r2SCAN+rVV10 gives the band of the Hf-O stretch of OH bonded to Hf and Ta (mixed with the Ta-O stretch of OH bonded to Hf and Ta; one mode per cell) at the reacting site after the step Ta-O-H* + HfCl4 → Ta-O-HfCl3* + HCl (earlier: TaCl5 binds at O-H and loses Cl as HCl, then H2O replaces the grafted group's Cl with OH, releasing HCl (four times)) on α-cristobalite SiO2(101) with 4.9 single silanols per nm² (1.6 nm² cell) (remark: such values missed their lab check in r2SCAN+rVV10; the product may have lower forms) a harmonic vibrational frequency of 437 cm^-1 and a vibrational wavenumber in the harmonic approximation with hydrogen exchanged for deuterium of 398 cm^-1.
PBEsol predicts that the band of the N-H stretch of weakly hydrogen-bonded NH bonded to Ru and Si (one mode per cell) at the reacting site after the step N-H* + Ru(EtCp)(dmpd) → N-Ru(EtCp)* + Hdmpd (dmpd = 2,4-dimethylpentadienyl) on NH2/NH-terminated β-Si3N4(0001) (6.0 NH2 nm⁻², 6.0 NH nm⁻²) (lateral cell size 1.5 nm²) (remark: such values missed their lab check in r2SCAN+rVV10; the product may have lower forms) has a harmonic vibrational frequency of 3424 cm^-1.